First-principles data

DFT-HSE06 run on TiCuPSe5 (space group P-1, no. 2) finished: calculated lowest direct bandgap = 0.95 eV, calculated band gap including spin-orbit coupling = 0.93 eV